Calculated properties

H-passivated Si(111) surface with one H bonded to each top-layer Si, band of the Si-H stretch of SiH bonded to three Si (5 modes per cell) at the reacting site before the step Si-H* + Hf(NEtMe)4 → Si-Hf(NEtMe)3* + HNEtMe, 1.2 nm² per periodic cell
functional: r2SCAN+rVV10
position of the band's lowest-lying mode in the harmonic approximation: 2142 cm^-1
ω_harm (highest mode of the band): 2149 cm^-1